Simulation summary

* zb-AlN:Li,Si with Li on 2.08% and Si on 4.17% of cation sites, 0 GPa, Al₄₅Si₂LiN₄₈ quasirandom supercell, single configuration: DFT (LDA) (remark: the same calculation in HSE06 missed its lab check) computed band gap (counting any defect levels) 2.11 eV
* amorphous gallium zinc oxide with an atomic Ga:Zn ratio of 1:2, Ga atom (bonded to 4 O at 1.82 to 1.92 Å) (the higher in coupling of 2 such), pristine, quenched model 6: r2SCAN with semicore states (remark: such values missed their lab check; a learned potential made the glass) quadrupole coupling C_Q of ⁷¹Ga 16.6 MHz
* amorphous In-Ga-Zn oxide (In:Ga:Zn = 1:2:1), In atom (bonded to 5 O; 2.85 Å from the defect) at an O vacancy (charge 0; the missing O was bonded to 1 In and 2 Ga; nearest metals Ga at 1.6 Å, Ga at 1.6 Å, In at 2.9 Å, Ga at 3.1 Å and Zn at 3.1 Å): LAK on r2SCAN geometries (remark: such values missed their lab check, which had only other elements; a learned potential made the glass) quadrupole coupling C_Q of ¹¹⁵In 357 MHz
* cubic BAs in F-43m, interstitial Al, charge +1: r2SCAN + T-matrix (remark: not checked against measurements; rough, as its electronic state depends on the k-points) lowest resonant phonon-scattering frequency (sharp or broad, from the scattering phase shifts) 6.1 THz
* NiSi₂ in #225, Ta-on-Ni substitution (TaNi): optB86b-vdW on r2SCAN geometries (remark: not checked against measurements) solution energy (against bulk Ta and bulk Ni) 2.73 eV
* dissociation of adsorbed MoO₂Br₂ into adsorbed MoOBr₂ and O on H-covered, Si-terminated tetragonal MoSi₂(112) (7.3 H nm⁻²), simulation cell of 1.24 nm² in the surface plane: harmonic transition-state theory on rev-vdW-DF2 (remark: this method missed its lab check on clean surfaces' barriers; the surface itself rearranges; the layer rearranges into a higher form than its reference, and a lower one may exist; may be too fast, as any rise to the separated fragments isn't counted) log10 of the forward rate constant in s⁻¹ (200 °C) 6.1, log10 of the forward rate constant in s⁻¹ (300 °C) 7.3, log10 of the forward rate constant in s⁻¹ (400 °C) 8.2, log10 of the reaction probability per collision from the gas (300 °C, if the layer doesn't block it) 0.0
* rock-salt Zn₀.₆₇Mg₀.₃₃O doped with 16.7 at.% Ca (cation basis), 0 GPa, Zn₂₄Mg₁₆Ca₈O₄₈ quasirandom supercell, single configuration: DFT (LDA) (remark: the same calculation in r2SCAN+rVV10 missed its lab check) energy relative to the wurtzite phase -23.4 meV per formula unit
* monoclinic ZrO2 in P21/c, Au on Zr's site, charge -2, spin 1/2, about C1 symmetry, nucleus: Zr with 7 O at 2.00 to 2.28 Å, 3.67 Å from the atom with the most spin: PBEsol on HSE06 geometries (remark: hardly checked against measurements for such a metal; the isotropic part is numerically unsure by about 3 MHz; the isotropic part lacks core polarization) isotropic ⁹¹Zr hyperfine coupling a -7.33 MHz